Calculated properties

transition-state theory on PBEsol run on a single Ti adatom at a B step (with a triangular microfacet) of Ru(0001) (remark: the same calculation in r2SCAN+rVV10 missed its lab check on barriers; the prefactor is assumed, and may be tenfold off) finished: single-path rate of adatom descent at the step via atomic exchange at 25 °C = 15 s⁻¹, single-path rate of adatom descent at the step via atomic exchange at 100 °C = 2900 s⁻¹, single-path rate of adatom descent at the step via atomic exchange at 250 °C = 1.2e+06 s⁻¹, single-path rate of adatom descent at the step via atomic exchange at 400 °C = 3.4e+07 s⁻¹
transition-state theory on RPBE with r2SCAN+rVV10's prefactor run on a single Mn adatom at a close-packed step of Al(100) (remark: the same calculation in r2SCAN+rVV10 missed its lab check on barriers; the adatom is metastable, as it's lower once it enters or rearranges the surface; the prefactor is assumed, and may be tenfold off) finished: single-path rate of adatom descent at the step via atomic exchange at 25 °C = 3.6e+09 s⁻¹, single-path rate of adatom descent at the step via atomic exchange at 100 °C = 1.5e+10 s⁻¹, single-path rate of adatom descent at the step via atomic exchange at 250 °C = 7.8e+10 s⁻¹, single-path rate of adatom descent at the step via atomic exchange at 400 °C = 1.9e+11 s⁻¹
transition-state theory on RPBE with r2SCAN+rVV10's prefactor run on single antimony adatom at an A-type step, with its square microfacet, on Au(111) (remark: the same calculation in r2SCAN+rVV10 missed its lab check on barriers; the prefactor is assumed, and may be tenfold off; only a scale, as the barrier is under 3 kT) finished: single-path rate of adatom descent at the step via atomic exchange at 250 °C = 2.1e+11 s⁻¹, single-path rate of adatom descent at the step via atomic exchange at 400 °C = 3.6e+11 s⁻¹
transition-state theory on r2SCAN+rVV10 run on one adsorbed chromium atom at a step with a triangular microfacet (B type) on the (111) surface of iridium (remark: this method missed its lab check on barriers; the search for paths was incomplete; a saddle lies slightly off the traced path; the prefactor is assumed, and may be tenfold off) finished: single-path rate of adatom descent at the step via atomic exchange at 25 °C = 0.00034 s⁻¹, single-path rate of adatom descent at the step via atomic exchange at 100 °C = 0.52 s⁻¹, single-path rate of adatom descent at the step via atomic exchange at 250 °C = 2200 s⁻¹, single-path rate of adatom descent at the step via atomic exchange at 400 °C = 230000 s⁻¹